Calculated properties

Task: estimate the WC result for CuAgHgSiTe4 (No. 82) (remark: doubtful: it includes the strain energy of another functional's geometry).
Answer: E_mix (ref. Cu2HgSiTe4 and Ag2HgSiTe4, both I-42m) -0.602 meV per atom